Calculated properties

According to r2SCAN+rVV10, tetragonal NaMnBi (P4/nmm) has a ΔEf of -0.3 eV/atom.